α-cristobalite SiO$_{2}$(101) slab with single (Q3) silanols at a coverage of 4.9 nm⁻², O atom (in C8H23OSb2Si2; bonded to C and Sb; accepting an H bond from O) of the adsorbed product of the step O-Sb(OEt)2* + Sb(SiMe3)3 → O-Sb(OEt)(Sb(SiMe3)2)* + SiMe3(OEt) (earlier: Sb(OEt)3 binds at O-H and loses OEt as EtOH), coverage 0.61 per nm² by r2SCAN+rVV10 (remark: the product may have lower forms) => internuclear distance of the oxygen-carbon bond 1.44 angstrom, internuclear distance of the oxygen-antimony bond 1.99 angstrom, acceptor···H separation in the H bond accepted from O–H 1.68 angstrom, height above the topmost non-hydrogen atom of the adsorbate-free surface 1.6 angstrom
am-HfO$_{2}$ with a surface F concentration of 6.7 at./nm², O atom (bonded to C) of intact adsorbed CO, coverage 0.84 per nm² by r2SCAN+rVV10 (remark: one small patch, and a learned potential made the glass; the surface is metastable, as it has a lower form) => internuclear distance of the oxygen-carbon bond 1.12 angstrom, height above the topmost non-hydrogen atom of the adsorbate-free surface 0.9 angstrom
bare α-Al2O3(1-102), O atom (bonded to C, and to Al of the surface; accepting an H bond from O) of intact adsorbed acetylacetone (enol), coverage 0.82 per nm² by r2SCAN+rVV10 (remark: at best metastable, as a reacted form is lower) => internuclear distance of the oxygen-carbon bond 1.26 angstrom, interatomic distance of the O-Al bond (adsorbate to substrate) 1.90 angstrom, acceptor···H separation in the H bond accepted from O–H 1.68 angstrom, height above the topmost non-hydrogen atom of the adsorbate-free surface 1.5 angstrom